DFT results

Crystal	Symmetry	Case	Theory	Result
BaLa2SnO6	P21/c, monoclinic	Ti substitutional on Sn, 1 in 4	DFT-HSE06	lattice parameter along the a axis 5.803 Å; lattice constant b 6.317 Å; c 10.46 Å; average bond length at the dopant site (6 nearest neighbors) 2.001 Å; ΔV_atom/V_atom -1.322 %
ordered Hf0.25Zr0.75TiN	Pm, monoclinic	O substitutional on N (next to 5 Ti and 1 Zr), 1 in 8	DFT-r2SCAN	lattice parameter along the a axis 5.184 Å; lattice constant b 3.158 Å; c 10.35 Å; average bond length at the dopant site (6 nearest neighbors) 2.155 Å; ΔV_atom/V_atom 0.018 %
NiAuSn6	C2/m, monoclinic	-	DFT-r2SCAN	lattice parameter along the a axis 13.32 Å; lattice constant b 9.306 Å; c 9.399 Å
TiNbAl2	I-4m2	-	DFT-r2SCAN	lattice parameter along the a axis 3.870 Å; c 8.786 Å